Relaxed structures from a DFT study of the etch step (*N)(*O)2SiF + HCl(g) → (*N)(*O)SiClF + *OH (HCl breaking the Si-O back bond) on amorphous Si2N2O with 1.7 NH2, 3.4 OH and 3.4 NH per nm²

They can include metastable forms, forms that only their symmetry keeps from distorting, and reference structures, such as a clean host or a free molecule. Many lattices were held, and may come from another functional. Learned potentials proposed many of the starting structures, and made any amorphous part.

A slab (1 Cl, 1 F, 23 H, 37 N, 18 O and 35 Si atoms), relaxed in r2SCAN+rVV10 with the first 43 atoms held:
115
Lattice="10.922 0 0 0.0679 10.7905 0 0 0 25" pbc="T T F"
H 0.708 9.594 6
H 10.115 7.177 6.79
N 0.896 10.101 6.853
H 7.609 5.787 6.981
H 4.85 7.588 7.139
H 3.106 3.447 7.18
H 0.412 4.178 7.151
H 6.426 8.573 7.28
H 3.903 5.499 7.486
H 7.761 3.693 7.649
O 9.733 1.228 7.785
H 4.053 0.94 7.923
N 7.094 8.241 7.956
Si 10.594 10.637 7.956
N 2.712 3.195 8.079
Si 4.576 6.609 8.206
Si 7.427 6.565 8.23
Si 10.137 7.73 8.165
N 9.49 9.339 8.226
N 7.232 0.273 8.261
Si 1.631 9.395 8.302
H 3.095 9.39 8.338
N 7.762 3.069 8.437
Si 1.142 3.917 8.402
H 6.286 0.528 8.525
Si 8.35 1.501 8.583
N 0.922 7.84 8.628
Si 3.59 1.934 8.909
Si 7.85 9.495 8.861
N 6.018 6.035 9.082
N 8.939 6.819 9.06
N 0.775 10.541 9.269
N 3.588 7.161 9.469
O 0.424 2.97 9.571
N 1.164 5.246 9.554
Si 1.85 6.815 9.665
O 4.874 2.335 9.835
O 2.588 1.441 10.069
Si 8.107 3.356 10.133
N 8.503 1.684 10.305
N 9.365 4.446 10.44
Si 9.002 6.091 10.548
Si 0.161 4.258 10.594
Si 1.454 0.443 10.61
N 7.653 9.658 10.617
Si 6.159 5.465 10.726
N 6.687 3.828 10.955
Si 3.832 7.182 11.189
Si 7.768 0.538 11.259
Si 5.565 2.567 11.291
O 10.333 6.611 11.292
N 2.101 7.261 11.346
O 2.445 10.036 11.273
N 7.522 6.308 11.378
O 4.795 5.895 11.497
N 0.424 1.041 11.886
N 6.268 1.111 11.974
O 4.392 8.378 12.145
Si 1.797 8.783 12.069
N 0.126 9.111 12.083
O 4.598 3.375 12.296
N 0.418 4.021 12.322
Si 7.961 9.214 12.331
N 8.795 10.732 12.543
Si 10.419 7.64 12.558
Si 10.464 10.618 12.695
Si 0.825 2.416 12.869
Si 7.995 6.408 13.016
N 8.817 7.909 12.977
N 2.45 2.231 13.304
N 6.642 9.339 13.443
Si 5.926 0.186 13.463
Si 3.662 3.385 13.588
Si 10.752 5.074 13.708
N 0.366 6.741 13.699
N 2.302 8.685 13.718
Si 3.975 8.986 13.66
N 4.313 10.692 13.749
N 8.986 5.163 13.757
O 3.161 4.828 14.102
N 6.833 6.425 14.245
O 10.903 2.153 14.267
O 10.717 10.481 14.324
Si 3.241 1.135 14.399
O 6.6 1.035 14.705
Si 6.422 8.067 14.681
Si 1.367 7.679 14.779
N 4.356 2.439 14.865
O 6.805 3.729 14.934
N 4.765 8.214 14.95
Si 7.72 5.073 14.975
N 0.601 4.577 15.159
Si 0.331 0.889 15.253
Si 5.985 2.389 15.349
H 4.223 7.479 15.406
N 2.025 0.693 15.501
Si 2.24 5.019 15.473
H 10.794 9.124 15.498
H 0.323 3.692 15.557
N 2.347 6.688 15.781
O 0.476 8.474 15.89
O 7.361 8.376 16.01
H 2.239 0.044 16.252
H 7.755 7.573 16.4
H 3.333 3.396 16.521
N 8.28 5.424 16.547
H 9.28 5.558 16.648
O 10.579 1.001 16.699
O 2.804 4.178 16.737
H 2.219 6.93 16.759
H 9.695 0.652 16.91
F 6.079 2.312 16.927
H 7.682 9.639 16.964
H 7.92 4.898 17.332
Cl 8.002 10.579 17.855

A slab (1 Cl, 1 F, 23 H, 37 N, 18 O and 35 Si atoms), relaxed in r2SCAN+rVV10 with the first 43 atoms held:
115
Lattice="10.922 0 0 0.0679 10.7905 0 0 0 25" pbc="T T F"
H 0.708 9.594 6
H 10.115 7.177 6.79
N 0.896 10.101 6.853
H 7.609 5.787 6.981
H 4.85 7.588 7.139
H 3.106 3.447 7.18
H 0.412 4.178 7.151
H 6.426 8.573 7.28
H 3.903 5.499 7.486
H 7.761 3.693 7.649
O 9.733 1.228 7.785
H 4.053 0.94 7.923
N 7.094 8.241 7.956
Si 10.594 10.637 7.956
N 2.712 3.195 8.079
Si 4.576 6.609 8.206
Si 7.427 6.565 8.23
Si 10.137 7.73 8.165
N 9.49 9.339 8.226
N 7.232 0.273 8.261
Si 1.631 9.395 8.302
H 3.095 9.39 8.338
N 7.762 3.069 8.437
Si 1.142 3.917 8.402
H 6.286 0.528 8.525
Si 8.35 1.501 8.583
N 0.922 7.84 8.628
Si 3.59 1.934 8.909
Si 7.85 9.495 8.861
N 6.018 6.035 9.082
N 8.939 6.819 9.06
N 0.775 10.541 9.269
N 3.588 7.161 9.469
O 0.424 2.97 9.571
N 1.164 5.246 9.554
Si 1.85 6.815 9.665
O 4.874 2.335 9.835
O 2.588 1.441 10.069
Si 8.107 3.356 10.133
N 8.503 1.684 10.305
N 9.365 4.446 10.44
Si 9.002 6.091 10.548
Si 0.161 4.258 10.594
Si 1.458 0.439 10.609
N 7.651 9.663 10.607
Si 6.16 5.466 10.728
N 6.684 3.829 10.955
Si 3.83 7.178 11.186
Si 7.768 0.541 11.261
Si 5.555 2.577 11.298
O 10.341 6.606 11.284
N 2.1 7.256 11.345
O 2.452 10.033 11.266
N 7.521 6.309 11.383
O 4.797 5.897 11.501
N 0.441 1.041 11.894
N 6.262 1.118 11.975
O 4.377 8.381 12.134
Si 1.809 8.781 12.068
N 0.137 9.11 12.078
O 4.582 3.39 12.302
N 0.439 4.01 12.321
Si 7.962 9.198 12.306
Si 10.429 7.638 12.547
N 8.801 10.717 12.534
Si 10.47 10.615 12.688
Si 0.858 2.41 12.88
Si 8.001 6.407 13.022
N 8.828 7.907 12.964
N 2.478 2.213 13.349
Si 5.921 0.153 13.422
N 6.615 9.296 13.372
Si 3.683 3.374 13.625
Si 10.758 5.076 13.688
N 9.003 5.163 13.737
N 0.38 6.738 13.684
N 2.308 8.681 13.719
Si 3.982 8.969 13.662
N 4.321 10.675 13.761
O 3.176 4.794 14.199
O 0.016 2.146 14.282
N 6.882 6.434 14.294
O 10.728 10.483 14.319
Si 3.287 1.125 14.446
O 6.717 0.904 14.662
Si 6.445 8.084 14.68
Si 1.372 7.672 14.771
N 4.434 2.411 14.863
N 4.778 8.186 14.937
O 6.944 3.71 15.016
Si 7.805 5.103 15.019
Si 0.374 0.874 15.247
N 0.557 4.584 15.156
H 7.117 0.276 15.278
H 4.25 7.446 15.399
N 2.054 0.657 15.53
H 0.277 3.692 15.537
Si 2.18 5.006 15.519
H 10.788 9.116 15.47
Si 5.747 2.933 15.788
N 2.333 6.682 15.792
O 0.465 8.468 15.874
O 7.366 8.602 15.936
H 2.327 10.771 16.258
H 7.845 7.91 16.411
N 8.435 5.452 16.557
H 9.43 5.63 16.622
H 9.613 0.904 16.725
O 10.572 0.962 16.69
F 5.173 4.185 16.674
O 2.516 4.11 16.822
H 2.165 6.934 16.762
H 3.446 4.053 17.075
Cl 6.36 1.773 17.37
H 8.097 4.969 17.377

A slab (1 Cl, 1 F, 23 H, 37 N, 18 O and 35 Si atoms), relaxed in r2SCAN+rVV10 with the first 43 atoms held:
115
Lattice="10.922 0 0 0.0679 10.7905 0 0 0 25" pbc="T T F"
H 0.708 9.594 6
H 10.115 7.177 6.79
N 0.896 10.101 6.853
H 7.609 5.787 6.981
H 4.85 7.588 7.139
H 3.106 3.447 7.18
H 0.412 4.178 7.151
H 6.426 8.573 7.28
H 3.903 5.499 7.486
H 7.761 3.693 7.649
O 9.733 1.228 7.785
H 4.053 0.94 7.923
N 7.094 8.241 7.956
Si 10.594 10.637 7.956
N 2.712 3.195 8.079
Si 4.576 6.609 8.206
Si 7.427 6.565 8.23
Si 10.137 7.73 8.165
N 9.49 9.339 8.226
N 7.232 0.273 8.261
Si 1.631 9.395 8.302
H 3.095 9.39 8.338
N 7.762 3.069 8.437
Si 1.142 3.917 8.402
H 6.286 0.528 8.525
Si 8.35 1.501 8.583
N 0.922 7.84 8.628
Si 3.59 1.934 8.909
Si 7.85 9.495 8.861
N 6.018 6.035 9.082
N 8.939 6.819 9.06
N 0.775 10.541 9.269
N 3.588 7.161 9.469
O 0.424 2.97 9.571
N 1.164 5.246 9.554
Si 1.85 6.815 9.665
O 4.874 2.335 9.835
O 2.588 1.441 10.069
Si 8.107 3.356 10.133
N 8.503 1.684 10.305
N 9.365 4.446 10.44
Si 9.002 6.091 10.548
Si 0.161 4.258 10.594
Si 1.456 0.441 10.608
N 7.655 9.656 10.611
Si 6.164 5.466 10.731
N 6.687 3.827 10.955
Si 3.833 7.175 11.189
Si 7.769 0.534 11.254
Si 5.571 2.563 11.286
O 10.339 6.607 11.287
N 2.102 7.257 11.347
O 2.452 10.037 11.27
N 7.524 6.307 11.394
O 4.794 5.886 11.498
N 0.427 1.04 11.882
N 6.266 1.105 11.963
O 4.39 8.37 12.144
Si 1.805 8.782 12.066
N 0.134 9.109 12.071
O 4.601 3.354 12.301
N 0.42 4.022 12.319
Si 7.959 9.208 12.324
Si 10.425 7.64 12.549
N 8.796 10.728 12.538
Si 10.464 10.612 12.681
Si 0.819 2.418 12.865
Si 8.006 6.414 13.04
N 8.828 7.915 12.971
N 2.441 2.227 13.317
Si 5.92 0.171 13.44
N 6.63 9.331 13.416
Si 3.661 3.375 13.585
Si 10.746 5.071 13.71
N 0.368 6.741 13.699
N 2.305 8.685 13.718
Si 3.982 8.975 13.662
N 4.306 10.687 13.748
N 8.99 5.157 13.759
O 3.174 4.828 14.083
O 10.886 2.148 14.255
N 6.885 6.454 14.306
O 10.722 10.469 14.309
Si 3.233 1.123 14.403
O 6.593 1.017 14.691
Si 6.442 8.088 14.718
Si 1.369 7.679 14.776
N 4.343 2.433 14.884
O 6.778 3.724 14.853
Si 7.732 5.05 15.001
N 4.774 8.221 14.956
N 0.632 4.552 15.132
Si 0.328 0.884 15.226
Si 5.992 2.391 15.314
Si 2.244 5.029 15.438
H 4.256 7.492 15.444
N 2.013 0.682 15.512
H 10.765 9.082 15.536
H 0.26 3.772 15.652
N 2.355 6.686 15.772
O 0.503 8.478 15.905
O 7.372 8.453 16.015
H 2.28 10.762 16.211
H 3.314 3.357 16.421
H 7.172 9.289 16.447
N 8.356 5.06 16.565
H 9.569 0.983 16.691
O 10.53 0.98 16.669
O 2.866 4.179 16.701
H 8.921 5.85 16.847
H 2.238 6.931 16.751
F 6.159 2.277 16.89
H 7.748 4.769 17.319
H 4.176 5.081 17.4
Cl 5.186 5.856 17.737

A slab (1 Cl, 1 F, 23 H, 37 N, 18 O and 35 Si atoms), relaxed in r2SCAN+rVV10 with the first 43 atoms held:
115
Lattice="10.922 0 0 0.0679 10.7905 0 0 0 25" pbc="T T F"
H 0.708 9.594 6
H 10.115 7.177 6.79
N 0.896 10.101 6.853
H 7.609 5.787 6.981
H 4.85 7.588 7.139
H 3.106 3.447 7.18
H 0.412 4.178 7.151
H 6.426 8.573 7.28
H 3.903 5.499 7.486
H 7.761 3.693 7.649
O 9.733 1.228 7.785
H 4.053 0.94 7.923
N 7.094 8.241 7.956
Si 10.594 10.637 7.956
N 2.712 3.195 8.079
Si 4.576 6.609 8.206
Si 7.427 6.565 8.23
Si 10.137 7.73 8.165
N 9.49 9.339 8.226
N 7.232 0.273 8.261
Si 1.631 9.395 8.302
H 3.095 9.39 8.338
N 7.762 3.069 8.437
Si 1.142 3.917 8.402
H 6.286 0.528 8.525
Si 8.35 1.501 8.583
N 0.922 7.84 8.628
Si 3.59 1.934 8.909
Si 7.85 9.495 8.861
N 6.018 6.035 9.082
N 8.939 6.819 9.06
N 0.775 10.541 9.269
N 3.588 7.161 9.469
O 0.424 2.97 9.571
N 1.164 5.246 9.554
Si 1.85 6.815 9.665
O 4.874 2.335 9.835
O 2.588 1.441 10.069
Si 8.107 3.356 10.133
N 8.503 1.684 10.305
N 9.365 4.446 10.44
Si 9.002 6.091 10.548
Si 0.161 4.258 10.594
Si 1.456 0.443 10.606
N 7.657 9.655 10.613
Si 6.164 5.469 10.733
N 6.686 3.829 10.956
Si 3.833 7.182 11.186
Si 7.766 0.536 11.255
Si 5.566 2.564 11.292
O 10.338 6.613 11.281
N 2.101 7.261 11.345
O 2.451 10.039 11.265
N 7.526 6.312 11.399
O 4.798 5.898 11.504
N 0.431 1.043 11.884
N 6.264 1.102 11.966
O 4.384 8.391 12.124
Si 1.803 8.787 12.061
N 0.132 9.115 12.073
O 4.598 3.357 12.308
N 0.435 4.018 12.315
Si 7.964 9.207 12.322
Si 10.435 7.639 12.546
N 8.796 10.73 12.539
Si 10.464 10.619 12.681
Si 0.838 2.417 12.867
Si 8.022 6.418 13.039
N 8.84 7.92 12.982
N 2.454 2.217 13.333
N 6.639 9.322 13.422
Si 5.927 0.171 13.453
Si 3.672 3.369 13.608
Si 3.97 8.979 13.647
Si 10.767 5.068 13.703
N 9.008 5.154 13.743
N 0.383 6.733 13.683
N 2.297 8.692 13.712
N 4.315 10.682 13.762
O 3.185 4.817 14.118
O 10.895 2.159 14.255
N 6.924 6.459 14.326
O 10.716 10.49 14.316
Si 3.246 1.119 14.434
O 6.617 1.023 14.686
Si 6.411 8.078 14.702
O 6.754 3.736 14.773
Si 1.372 7.671 14.768
N 4.362 2.421 14.895
N 4.747 8.158 14.902
Si 7.751 5.016 14.97
N 0.623 4.57 15.146
Si 0.333 0.903 15.237
Si 6.011 2.395 15.302
H 4.199 7.437 15.37
H 10.863 9.181 15.409
N 2.01 0.688 15.53
Si 2.252 5.016 15.479
H 0.302 3.725 15.593
N 2.346 6.688 15.778
O 0.451 8.479 15.849
O 7.093 8.575 16.117
H 2.234 0.04 16.281
H 8.038 8.456 16.254
H 3.345 3.402 16.537
N 8.342 4.989 16.539
H 9.552 0.983 16.678
O 10.514 1 16.669
O 2.809 4.18 16.75
H 9.17 5.49 16.82
H 2.256 6.949 16.755
F 6.263 2.378 16.868
H 5.757 9.639 17.026
H 7.865 4.538 17.303
Cl 4.829 10.352 17.593

A slab (1 Cl, 1 F, 23 H, 37 N, 18 O and 35 Si atoms), relaxed in r2SCAN+rVV10 with the first 43 atoms held:
115
Lattice="10.922 0 0 0.0679 10.7905 0 0 0 25" pbc="T T F"
H 0.708 9.594 6
H 10.115 7.177 6.79
N 0.896 10.101 6.853
H 7.609 5.787 6.981
H 4.85 7.588 7.139
H 3.106 3.447 7.18
H 0.412 4.178 7.151
H 6.426 8.573 7.28
H 3.903 5.499 7.486
H 7.761 3.693 7.649
O 9.733 1.228 7.785
H 4.053 0.94 7.923
N 7.094 8.241 7.956
Si 10.594 10.637 7.956
N 2.712 3.195 8.079
Si 4.576 6.609 8.206
Si 7.427 6.565 8.23
Si 10.137 7.73 8.165
N 9.49 9.339 8.226
N 7.232 0.273 8.261
Si 1.631 9.395 8.302
H 3.095 9.39 8.338
N 7.762 3.069 8.437
Si 1.142 3.917 8.402
H 6.286 0.528 8.525
Si 8.35 1.501 8.583
N 0.922 7.84 8.628
Si 3.59 1.934 8.909
Si 7.85 9.495 8.861
N 6.018 6.035 9.082
N 8.939 6.819 9.06
N 0.775 10.541 9.269
N 3.588 7.161 9.469
O 0.424 2.97 9.571
N 1.164 5.246 9.554
Si 1.85 6.815 9.665
O 4.874 2.335 9.835
O 2.588 1.441 10.069
Si 8.107 3.356 10.133
N 8.503 1.684 10.305
N 9.365 4.446 10.44
Si 9.002 6.091 10.548
Si 0.161 4.258 10.594
Si 1.458 0.44 10.607
N 7.652 9.656 10.613
Si 6.161 5.465 10.728
N 6.687 3.827 10.955
Si 3.834 7.177 11.19
Si 7.766 0.534 11.252
Si 5.571 2.561 11.287
O 10.338 6.602 11.292
N 2.103 7.256 11.348
O 2.451 10.036 11.271
N 7.522 6.307 11.384
O 4.793 5.887 11.497
N 0.427 1.04 11.881
N 6.266 1.104 11.961
O 4.39 8.373 12.147
Si 1.805 8.781 12.067
N 0.133 9.104 12.065
O 4.605 3.356 12.307
N 0.416 4.017 12.325
Si 7.955 9.213 12.33
N 8.798 10.731 12.535
Si 10.419 7.64 12.55
Si 10.464 10.609 12.672
Si 0.822 2.413 12.867
Si 7.99 6.413 13.028
N 8.819 7.912 12.969
N 2.444 2.228 13.32
N 6.636 9.346 13.434
Si 5.926 0.187 13.454
Si 3.662 3.379 13.588
Si 10.739 5.077 13.705
N 0.362 6.744 13.703
N 2.307 8.688 13.719
Si 3.987 8.981 13.668
N 8.981 5.16 13.759
N 4.311 10.696 13.756
O 3.156 4.83 14.076
O 10.901 2.141 14.27
N 6.849 6.446 14.273
O 10.731 10.459 14.297
Si 3.238 1.13 14.413
O 6.601 1.063 14.676
Si 6.451 8.099 14.725
Si 1.365 7.688 14.776
N 4.34 2.449 14.895
O 6.782 3.754 14.944
Si 7.723 5.09 15.003
N 4.78 8.228 14.959
Si 0.329 0.861 15.231
N 0.601 4.568 15.154
Si 5.987 2.403 15.347
Si 2.231 5.035 15.435
N 2.015 0.69 15.524
H 0.337 3.665 15.518
H 4.267 7.5 15.451
H 10.75 9.079 15.53
N 2.34 6.688 15.775
O 0.487 8.478 15.903
O 7.389 8.492 16
H 2.229 0.006 16.243
H 3.321 3.362 16.393
H 7.816 7.733 16.423
N 8.37 5.375 16.542
H 9.376 5.432 16.633
H 9.567 0.735 16.689
O 10.509 0.929 16.663
O 2.863 4.176 16.687
H 2.232 6.935 16.754
F 6.118 2.254 16.92
H 4.206 5.059 17.337
H 7.929 5.003 17.371
Cl 5.232 5.82 17.662

A slab (1 Cl, 1 F, 23 H, 37 N, 18 O and 35 Si atoms), relaxed in r2SCAN+rVV10 with the first 43 atoms held:
115
Lattice="10.922 0 0 0.0679 10.7905 0 0 0 25" pbc="T T F"
H 0.708 9.594 6
H 10.115 7.177 6.79
N 0.896 10.101 6.853
H 7.609 5.787 6.981
H 4.85 7.588 7.139
H 3.106 3.447 7.18
H 0.412 4.178 7.151
H 6.426 8.573 7.28
H 3.903 5.499 7.486
H 7.761 3.693 7.649
O 9.733 1.228 7.785
H 4.053 0.94 7.923
N 7.094 8.241 7.956
Si 10.594 10.637 7.956
N 2.712 3.195 8.079
Si 4.576 6.609 8.206
Si 7.427 6.565 8.23
Si 10.137 7.73 8.165
N 9.49 9.339 8.226
N 7.232 0.273 8.261
Si 1.631 9.395 8.302
H 3.095 9.39 8.338
N 7.762 3.069 8.437
Si 1.142 3.917 8.402
H 6.286 0.528 8.525
Si 8.35 1.501 8.583
N 0.922 7.84 8.628
Si 3.59 1.934 8.909
Si 7.85 9.495 8.861
N 6.018 6.035 9.082
N 8.939 6.819 9.06
N 0.775 10.541 9.269
N 3.588 7.161 9.469
O 0.424 2.97 9.571
N 1.164 5.246 9.554
Si 1.85 6.815 9.665
O 4.874 2.335 9.835
O 2.588 1.441 10.069
Si 8.107 3.356 10.133
N 8.503 1.684 10.305
N 9.365 4.446 10.44
Si 9.002 6.091 10.548
Si 0.161 4.258 10.594
Si 1.462 0.435 10.608
N 7.647 9.656 10.602
Si 6.161 5.46 10.73
N 6.683 3.819 10.964
Si 7.766 0.53 11.241
Si 3.829 7.149 11.186
Si 5.563 2.554 11.307
O 10.343 6.604 11.281
N 2.1 7.246 11.345
O 2.464 10.025 11.252
N 7.52 6.306 11.389
O 4.778 5.847 11.49
N 0.445 1.037 11.89
N 6.277 1.099 11.97
N 0.143 9.112 12.045
O 4.398 8.339 12.132
Si 1.81 8.778 12.054
N 0.433 4.02 12.315
Si 7.959 9.213 12.309
O 4.681 3.282 12.445
Si 10.441 7.645 12.536
N 8.794 10.733 12.518
Si 10.46 10.608 12.661
Si 0.839 2.421 12.875
N 8.844 7.934 12.946
Si 8.026 6.438 13.023
Si 5.894 0.152 13.421
N 2.453 2.221 13.351
N 6.62 9.322 13.386
Si 3.979 8.954 13.64
Si 3.73 3.293 13.733
Si 10.78 5.09 13.7
N 9.03 5.204 13.743
N 0.391 6.754 13.684
N 2.306 8.679 13.704
N 4.274 10.667 13.7
H 7.306 3.248 14.029
O 10.877 2.133 14.25
O 3.283 4.755 14.23
N 6.923 6.509 14.301
O 10.65 10.443 14.293
Si 3.143 1.04 14.415
O 6.555 0.918 14.742
Si 6.438 8.12 14.708
O 7.009 3.728 14.812
Si 1.382 7.674 14.774
N 4.768 8.207 14.935
N 4.253 2.278 15.049
Si 7.789 5.158 15.019
N 0.654 4.559 15.119
Si 0.252 0.847 15.218
H 4.242 7.474 15.411
N 1.919 0.579 15.499
Si 2.266 5.01 15.518
H 10.75 9.055 15.514
H 0.333 3.709 15.556
Si 5.559 1.568 15.848
N 2.363 6.688 15.779
O 0.507 8.48 15.893
O 7.315 8.513 16.036
H 2.185 10.648 16.184
H 6.958 9.25 16.543
F 4.905 0.311 16.616
H 9.455 0.935 16.63
O 10.417 0.967 16.641
N 8.118 5.399 16.638
H 3.27 3.405 16.651
O 2.742 4.195 16.836
H 2.233 6.943 16.754
H 8.366 6.318 16.974
H 8.356 4.658 17.275
Cl 6.477 2.468 17.417

A slab (1 Cl, 1 F, 23 H, 37 N, 18 O and 35 Si atoms), relaxed in r2SCAN+rVV10 with the first 43 atoms held:
115
Lattice="10.922 0 0 0.0679 10.7905 0 0 0 25" pbc="T T F"
H 0.708 9.594 6
H 10.115 7.177 6.79
N 0.896 10.101 6.853
H 7.609 5.787 6.981
H 4.85 7.588 7.139
H 3.106 3.447 7.18
H 0.412 4.178 7.151
H 6.426 8.573 7.28
H 3.903 5.499 7.486
H 7.761 3.693 7.649
O 9.733 1.228 7.785
H 4.053 0.94 7.923
N 7.094 8.241 7.956
Si 10.594 10.637 7.956
N 2.712 3.195 8.079
Si 4.576 6.609 8.206
Si 7.427 6.565 8.23
Si 10.137 7.73 8.165
N 9.49 9.339 8.226
N 7.232 0.273 8.261
Si 1.631 9.395 8.302
H 3.095 9.39 8.338
N 7.762 3.069 8.437
Si 1.142 3.917 8.402
H 6.286 0.528 8.525
Si 8.35 1.501 8.583
N 0.922 7.84 8.628
Si 3.59 1.934 8.909
Si 7.85 9.495 8.861
N 6.018 6.035 9.082
N 8.939 6.819 9.06
N 0.775 10.541 9.269
N 3.588 7.161 9.469
O 0.424 2.97 9.571
N 1.164 5.246 9.554
Si 1.85 6.815 9.665
O 4.874 2.335 9.835
O 2.588 1.441 10.069
Si 8.107 3.356 10.133
N 8.503 1.684 10.305
N 9.365 4.446 10.44
Si 9.002 6.091 10.548
Si 0.161 4.258 10.594
Si 1.463 0.435 10.607
N 7.644 9.656 10.604
Si 6.158 5.455 10.727
N 6.681 3.819 10.958
Si 7.762 0.532 11.241
Si 3.832 7.151 11.186
Si 5.563 2.556 11.31
O 10.343 6.602 11.283
N 2.103 7.248 11.346
O 2.464 10.028 11.256
N 7.517 6.307 11.381
O 4.777 5.846 11.488
N 0.441 1.036 11.888
N 6.275 1.099 11.974
N 0.145 9.111 12.048
O 4.405 8.342 12.132
Si 1.815 8.779 12.058
N 0.438 4.016 12.315
Si 7.958 9.219 12.313
O 4.666 3.277 12.44
Si 10.437 7.645 12.536
N 8.794 10.738 12.517
Si 10.459 10.607 12.657
Si 0.835 2.414 12.875
N 8.838 7.933 12.943
Si 8.013 6.439 13.011
Si 5.894 0.164 13.432
N 2.446 2.214 13.351
N 6.63 9.337 13.405
Si 3.994 8.951 13.646
Si 3.725 3.287 13.733
Si 10.792 5.092 13.685
N 9.044 5.209 13.723
N 0.396 6.755 13.679
N 2.317 8.678 13.708
N 4.274 10.668 13.711
O 3.267 4.748 14.229
O 10.871 2.132 14.255
N 6.914 6.489 14.294
O 10.646 10.439 14.289
Si 3.131 1.036 14.419
H 7.353 3.036 14.429
Si 6.467 8.124 14.716
O 6.537 0.961 14.75
O 6.897 3.809 14.787
Si 1.388 7.674 14.77
N 4.792 8.201 14.934
Si 7.822 5.145 14.979
N 4.228 2.278 15.06
N 0.634 4.571 15.13
Si 0.239 0.841 15.223
H 4.269 7.47 15.414
N 1.905 0.582 15.504
H 0.341 3.683 15.51
Si 2.258 5.008 15.519
H 10.762 9.068 15.481
N 2.358 6.684 15.781
Si 5.514 1.546 15.872
O 0.487 8.468 15.879
O 7.374 8.583 15.995
H 2.181 10.679 16.216
H 7.77 7.852 16.486
F 4.839 0.311 16.629
O 10.395 0.942 16.641
H 3.248 3.392 16.64
N 8.38 5.389 16.56
H 9.45 0.764 16.655
H 9.353 5.638 16.685
O 2.733 4.189 16.835
H 2.251 6.95 16.755
H 8.057 4.789 17.305
Cl 6.446 2.472 17.422

A slab (1 Cl, 1 F, 23 H, 37 N, 18 O and 35 Si atoms), relaxed in r2SCAN+rVV10 with the first 43 atoms held:
115
Lattice="10.922 0 0 0.0679 10.7905 0 0 0 25" pbc="T T F"
H 0.708 9.594 6
H 10.115 7.177 6.79
N 0.896 10.101 6.853
H 7.609 5.787 6.981
H 4.85 7.588 7.139
H 3.106 3.447 7.18
H 0.412 4.178 7.151
H 6.426 8.573 7.28
H 3.903 5.499 7.486
H 7.761 3.693 7.649
O 9.733 1.228 7.785
H 4.053 0.94 7.923
N 7.094 8.241 7.956
Si 10.594 10.637 7.956
N 2.712 3.195 8.079
Si 4.576 6.609 8.206
Si 7.427 6.565 8.23
Si 10.137 7.73 8.165
N 9.49 9.339 8.226
N 7.232 0.273 8.261
Si 1.631 9.395 8.302
H 3.095 9.39 8.338
N 7.762 3.069 8.437
Si 1.142 3.917 8.402
H 6.286 0.528 8.525
Si 8.35 1.501 8.583
N 0.922 7.84 8.628
Si 3.59 1.934 8.909
Si 7.85 9.495 8.861
N 6.018 6.035 9.082
N 8.939 6.819 9.06
N 0.775 10.541 9.269
N 3.588 7.161 9.469
O 0.424 2.97 9.571
N 1.164 5.246 9.554
Si 1.85 6.815 9.665
O 4.874 2.335 9.835
O 2.588 1.441 10.069
Si 8.107 3.356 10.133
N 8.503 1.684 10.305
N 9.365 4.446 10.44
Si 9.002 6.091 10.548
Si 0.161 4.258 10.594
Si 1.463 0.433 10.609
N 7.649 9.654 10.6
Si 6.161 5.459 10.729
N 6.684 3.819 10.964
Si 7.765 0.53 11.243
Si 3.828 7.147 11.188
Si 5.562 2.555 11.307
O 10.338 6.614 11.281
N 2.1 7.247 11.345
O 2.462 10.023 11.256
N 7.521 6.31 11.386
O 4.776 5.843 11.487
N 0.444 1.033 11.893
N 6.276 1.099 11.972
O 4.399 8.33 12.143
Si 1.817 8.775 12.065
N 0.148 9.112 12.079
N 0.432 4.02 12.313
Si 7.959 9.208 12.301
O 4.676 3.285 12.441
Si 10.442 7.638 12.548
N 8.793 10.729 12.517
Si 10.458 10.612 12.671
Si 0.839 2.423 12.868
Si 8.021 6.433 13.021
N 8.842 7.933 12.963
N 2.451 2.217 13.343
Si 5.888 0.148 13.421
N 6.618 9.319 13.372
Si 3.728 3.29 13.732
Si 10.775 5.079 13.705
N 9.024 5.2 13.748
N 0.397 6.737 13.681
N 2.317 8.663 13.714
Si 3.989 8.944 13.656
N 4.267 10.659 13.699
H 7.288 3.22 14.02
O 10.862 2.148 14.235
O 3.272 4.749 14.233
N 6.901 6.496 14.282
O 10.624 10.47 14.317
Si 3.139 1.038 14.412
O 6.539 0.909 14.744
Si 6.453 8.127 14.701
O 6.989 3.712 14.794
Si 1.387 7.656 14.775
N 4.249 2.275 15.043
Si 7.761 5.143 15.004
N 4.789 8.207 14.956
N 0.649 4.548 15.122
Si 0.242 0.888 15.227
H 4.272 7.465 15.425
H 10.891 9.181 15.383
N 1.905 0.595 15.496
Si 2.26 4.996 15.526
H 0.296 3.737 15.606
N 2.352 6.674 15.792
O 0.478 8.491 15.844
Si 5.538 1.539 15.855
H 8.25 8.768 15.857
O 7.316 8.591 16.013
H 2.18 10.705 16.22
F 4.825 0.32 16.612
N 8.089 5.356 16.626
H 9.455 1.044 16.661
O 10.417 1.024 16.651
H 3.258 3.385 16.654
O 2.738 4.18 16.842
H 2.248 6.94 16.766
H 8.247 6.266 17.031
H 8.128 4.601 17.289
Cl 6.469 2.433 17.421
